DFT results

| Crystal | Space group | Functional | Result |
|---|---|---|---|
| CrGa2 | #15 | r2SCAN | G-modulus 54 GPa; modulus of elasticity in tension 132 GPa |
| ScInS3 | Fddd | HSE06 | calculated minimum direct band gap 2.54 eV |